c-boron nitride, O_N defect, spin magnetic moments of 1 and 0 μB in charge states 0 and -1, respectively; HSE06 hybrid DFT (remark: one charge is never the lowest (negative U)); ε(0/−) − Ev 5.40 eV; Ec − ε(0/−) 0.39 eV
β-trisilicon tetranitride, As_N defect, at the N site with 3 Si neighbors (average distance 1.74 Å), spin moment 0 μB in the 0 charge state and 1 μB in the -1 charge state; r2SCAN meta-GGA (remark: one charge is never the lowest (negative U); this method missed its lab check); ε(0/−) − Ev 4.55 eV; Ec − ε(0/−) 0.44 eV
monoclinic hafnium(IV) oxide, Te_O defect, at the O site with 4 Hf neighbors (average distance 2.20 Å), spin moment 0 μB in the +6 charge state and 1 μB in the +5 charge state; r2SCAN meta-GGA (remark: it has rearranged away from the named sites; one charge is never the lowest (negative U); an unsure charge correction; this method missed its lab check); ε(6+/5+) − Ev 0.64 eV; Ec − ε(6+/5+) 3.94 eV
hexagonal La2O3 in P-3m1, interstitial Ni; HSE06 hybrid DFT (remark: a lower state may be missing; less sure for a partly filled d or f shell; r2SCAN misplaces the host's 4f levels; the host's gap may be too narrow; this method missed its lab check); ε(0/2−) − Ev 4.90 eV; Ec − ε(0/2−) 0.38 eV
4H-carborundum, P_C–O_C complex, lowest formation energy configuration for each q; r2SCAN meta-GGA (remark: the pair may not be bound; its two charges lie on unlike sites or axes; not checked against measurements); ε(3+/+) − Ev 0.87 eV; pressure coefficient of ε(+3/+1) − EV 5 meV/GPa; pressure derivative of the (+3/+1) level depth below the conduction-band minimum -3 meV/GPa
an extra Al atom in amorphous SiO2 with one OH group to six Si, mean over cells' lowest sites; r2SCAN+rVV10 on r2SCAN geometries (remark: not checked against measurements; the glass is a bond-switching model); ε(3+/+) − Ev 0.90 eV
Fe on Mo's site in free-standing monolayer 2H-MoTe2; dielectric-dependent range-separated hybrid r2SCAN (remark: the defect holds the carrier little better than the perfect sheet does; such values missed their lab check); ε(−/2−) − Ev 2.06 eV; Ec − ε(−/2−) -0.15 eV; defect level ε(-1/-2) with respect to the vacuum level -3.34 eV
hafnium zirconate (HfZrO4) in P-1, N_O defect, at the 2i position of the ordered alloy, a site surrounded by 1 Hf, 2 Zr and 1 O atoms at 2.20 Å on average; HSE06 hybrid DFT (remark: a charge may not be stable; the host's gap may be too narrow; not checked against measurements); ε(2+/+) − Ev 1.82 eV; Ec − ε(2+/+) 3.62 eV; ε(+/0) − Ev 1.94 eV; Ec − ε(+/0) 3.51 eV; ε(0/−) − Ev 2.07 eV; Ec − ε(0/−) 3.38 eV
Ga vacancy (V_Ga) in an unsupported GaS monolayer; HSE06 hybrid DFT (remark: one charge is never the lowest in HSE06 (negative U); such values missed their lab check); ε(+/0) − Ev 1.05 eV; Ec − ε(+/0) 2.19 eV; defect level ε(+1/0) with respect to the vacuum level -5.73 eV; ε(0/−) − Ev 0.92 eV; Ec − ε(0/−) 2.32 eV; defect level ε(0/-1) with respect to the vacuum level -5.86 eV
zinc-blende SiGe, O_i–F_i complex, ordered alloy, lowest-energy configuration for each charge state; r2SCAN meta-GGA (remark: not checked against measurements); ε(+/−) − Ev 0.21 eV; pressure coefficient of ε(+1/-1) − EV -24 meV/GPa; pressure derivative of the (+1/-1) level depth below the conduction-band minimum 6 meV/GPa
rutile SnO2 in P42/mnm, Ga on Sn's site, in its lowest form at each charge; HSE06 hybrid DFT (remark: not checked against measurements); ε(+/0) − Ev 0.37 eV; pressure coefficient of ε(+1/0) − EV -9 meV/GPa; pressure derivative of the (+1/0) level depth below the conduction-band minimum 64 meV/GPa
alpha-Al2O3 in R-3c, Sr on Al's site; r2SCAN with HSE06 band edges + a polaron self-interaction correction (remark: the host's gap may be too narrow; this method missed its lab check); ε(0/−) − Ev 2.16 eV; Ec − ε(0/−) 5.95 eV
anosovite-type tritantalum pentanitride, Cr_Ta defect, site 8f (6 × N, mean bond length 2.09 Å); r2SCAN with HSE06 band edges (remark: less sure for a partly filled d or f shell; a charge may not be stable; this method missed its lab check); ε(+/0) − Ev 0.77 eV; Ec − ε(+/0) 1.50 eV; ε(0/−) − Ev 0.99 eV; Ec − ε(0/−) 1.28 eV
Zr-for-Mo substitution in a freestanding 2H-phase MoS2 monolayer; r2SCAN+rVV10 with spin–orbit coupling (remark: such values missed their lab check); ε(−/2−) − Ev 1.65 eV; Ec − ε(−/2−) 0.08 eV; defect level ε(-1/-2) with respect to the vacuum level -4.47 eV
aluminium nitride (AlN), Si_Al–B_Al complex, lowest formation energy configuration for each q; r2SCAN meta-GGA (remark: not checked against measurements); ε(0/−) − Ev 4.62 eV; pressure coefficient of ε(0/-1) − EV 17 meV/GPa; pressure derivative of the (0/-1) level depth below the conduction-band minimum 25 meV/GPa
CuAu-ordered GaAlAs2 in P-4m2, Te_As defect, atomically ordered alloy; r2SCAN with HSE06 band edges + a hydrogenic model with r2SCAN's band mass (remark: not converged with the cell's size; this method missed its lab check); ε(+/0) − Ev 1.83 eV; Ec − ε(+/0) 0.02 eV
diamond-cubic Ge in Fd-3m, W on Ge's site, in its lowest form at each charge; DD-r2SCAN (remark: the spin is unsure); ε(0/−) − Ev 0.67 eV; pressure coefficient of ε(0/-1) − EV -3 meV/GPa; pressure derivative of the (0/-1) level depth below the conduction-band minimum 52 meV/GPa
hexagonal cadmium(II) selenide, Ru_i defect; HSE06 hybrid DFT (remark: a lower state may be missing; spin-orbit coupling matters here, and is left out; less sure for a partly filled d or f shell; this method missed its lab check); ε(2+/+) − Ev 0.70 eV; Ec − ε(2+/+) 0.88 eV
cross-layer C_SV_S complex in suspended monolayer 2H-WS2; rev-vdW-DF2 (remark: such values missed their lab check); ε(+/0) − Ev -0.32 eV; Ec − ε(+/0) 2.18 eV; defect level ε(+1/0) with respect to the vacuum level -6.25 eV; ε(0/−) − Ev 1.69 eV; Ec − ε(0/−) 0.17 eV; defect level ε(0/-1) with respect to the vacuum level -4.24 eV
N adatom on free-standing monolayer black phosphorus; r2SCAN+rVV10 with spin–orbit coupling (remark: the same atoms are lower as another defect; such values missed their lab check); ε(+/0) − Ev 0.14 eV; Ec − ε(+/0) 0.89 eV; defect level ε(+1/0) with respect to the vacuum level -5.06 eV; ε(0/−) − Ev 0.70 eV; Ec − ε(0/−) 0.33 eV; defect level ε(0/-1) with respect to the vacuum level -4.50 eV
diamond cubic Si in Fd-3m, Au on Si's site next to interstitial H, net spin 2 μB at charge 0 and 1 μB at charge -1; r2SCAN meta-GGA (remark: the spin is unsure; this method missed its lab check); ε(0/−) − Ev 0.44 eV; Ec − ε(0/−) 0.33 eV
disilicon dinitride oxide (Si2ON2) in Cmc21, Au_i defect; DD-RSH-CAM (remark: a lower state may be missing; spin-orbit coupling matters here, and is left out; the carriers may be the host's own; less sure for a partly filled d or f shell; a charge may not be stable; the host's gap may be too wide; this method missed its lab check); ε(3+/2+) − Ev 0.39 eV; Ec − ε(3+/2+) 7.72 eV; ε(2+/+) − Ev 0.47 eV; Ec − ε(2+/+) 7.63 eV
cubic perovskite strontium titanium trioxide, Co_i defect; r2SCAN with HSE06 band edges + a hydrogenic model with r2SCAN's band mass (remark: a lower state may be missing; less sure for a partly filled d or f shell; the host's gap is unsure); ε(+/0) − Ev 3.33 eV; Ec − ε(+/0) 0.00 eV
C on O's site in free-standing monolayer BiOCl; HSE06 hybrid DFT (remark: one charge is never the lowest in HSE06 (negative U); such values missed their lab check); ε(2+/+) − Ev 2.59 eV; Ec − ε(2+/+) 1.18 eV; defect level ε(+2/+1) with respect to the vacuum level -5.59 eV; ε(+/0) − Ev 2.21 eV; Ec − ε(+/0) 1.56 eV; defect level ε(+1/0) with respect to the vacuum level -5.97 eV
Ge_Se defect in a free-standing 1T-PtSe2 monolayer; r2SCAN+rVV10 (remark: such values missed their lab check); ε(+/0) − Ev -0.07 eV; Ec − ε(+/0) 1.64 eV; defect level ε(+1/0) with respect to the vacuum level -6.02 eV; ε(0/−) − Ev 1.28 eV; Ec − ε(0/−) 0.30 eV; defect level ε(0/-1) with respect to the vacuum level -4.67 eV
α-quartz SiO2 in P3221, Hg on Si's site, net spin 1 μB at charge +1 and 0 μB at charge 0; HISS (remark: it has rearranged away from the named sites; the same atoms are lower as another defect; this method missed its lab check); ε(+/0) − Ev 1.26 eV; Ec − ε(+/0) 7.71 eV
ScAl7N8 in Cm, Ru_i defect, atomically ordered alloy; r2SCAN with HSE06 band edges (remark: a lower state may be missing; not converged with the cell's size; less sure for a partly filled d or f shell; the host's gap may be too narrow); ε(−/2−) − Ev 4.36 eV; Ec − ε(−/2−) 0.98 eV
additional cobalt atom in an amorphous SiOCN matrix containing 11% hydrogen, lowest-energy site per supercell, averaged over supercells; DD-PBE0 on r2SCAN geometries (remark: not checked against measurements; the glass is a bond-switching model; an electronic state is unsure; this method may prefer other sites); ε(+/0) − Ev 3.78 eV; ε(0/−) − Ev 4.87 eV
zinc monoselenide (ZnSe), Ti_i defect; HSE06 hybrid DFT (remark: a lower state may be missing; less sure for a partly filled d or f shell; the host's gap may be too narrow; this method missed its lab check); ε(2+/+) − Ev 1.58 eV; Ec − ε(2+/+) 0.84 eV
substitutional defect N_Si in an unsupported WSi2N4 sheet one monolayer thick; HSE06 hybrid DFT (remark: an unsure charge correction; such values missed their lab check); ε(−/2−) − Ev 2.25 eV; Ec − ε(−/2−) 0.39 eV; defect level ε(-1/-2) with respect to the vacuum level -3.23 eV
N occupying the oxygen site in a-InGaZnO4 cooled from the melt at 270 K/ps, on a host O site, original nearest neighbours Ga (1.83 Å), Ga (1.99 Å), In (2.21 Å) and In (2.45 Å); r2SCAN meta-GGA (remark: a learned potential made the glass; not checked against measurements, and a related check on crystals missed; one site in one model; may include the glass's own relaxation); ε(+/−) − Ev 0.28 eV
indium monoarsenide (InAs), Nb_In defect; HSE06 hybrid DFT (remark: spin-orbit coupling matters here, and is left out; less sure for a partly filled d or f shell; this method missed its lab check); ε(+/0) − Ev 0.35 eV; Ec − ε(+/0) 0.08 eV